First-principles data

[HISS] InAuAg2 (P4/mmm), keeping the Pd2AuIn lattice (remark: without LO-TO splitting): highest zone-center phonon frequency = 196 cm-1
[r2SCAN meta-GGA] IrRuY (Imma) (remark: without LO-TO splitting): highest zone-center phonon frequency = 235 cm-1
[PET-OMat-S (machine-learned potential)] Sc2GeTe (R3m) (remark: without LO-TO splitting): highest zone-center phonon frequency = 241 cm-1
[HSE06 hybrid DFT] Al4NiPtRh2 (R-3m) (remark: without LO-TO splitting): highest zone-center phonon frequency = 335 cm-1
[DFT (PBEsol)] GaIn3N3Sb (Pmm2) (remark: without LO-TO splitting): highest zone-center phonon frequency = 577 cm-1
[PET-OMat-S (machine-learned potential)] W2MnRu (Fm-3m) (remark: without LO-TO splitting): highest zone-center phonon frequency = 124 cm-1
[DFT (PBEsol)] Ni10PtFe (C2/m), -1.6% axial strain in the [010] direction (remark: without LO-TO splitting): highest zone-center phonon frequency = 303 cm-1
[DFT (PBEsol)] InCu2Mg3 (P4/mmm) (remark: without LO-TO splitting): highest zone-center phonon frequency = 265 cm-1
[PET-MAD-S 1.6+D3(BJ) (machine-learned potential)] Mg8SeSTe6 (Pm), -2% axial strain in the [010] direction (remark: without LO-TO splitting): highest zone-center phonon frequency = 331 cm-1
[DFT (PBEsol)] AlIn4P4Sb (R3m), keeping the In4AlAs4Sb lattice (remark: without LO-TO splitting): highest zone-center phonon frequency = 381 cm-1
[PET-MAD-S 1.6 (machine-learned potential)] Al5P3BiSb (R3m), [1-100]–[0001] shear strain: +3.6% (remark: without LO-TO splitting): highest zone-center phonon frequency = 448 cm-1
[PET-MAD-S 1.6 (machine-learned potential)] Na4Fr4Te3Se (I4mm), +1% axial strain in the [110] direction (remark: without LO-TO splitting): highest zone-center phonon frequency = 184 cm-1